Compound  Space group  Functional  ΔH_f [eV per atom]
SrPd2P4  I4/mmm  PET-OMat-S (machine-learned potential)  -0.62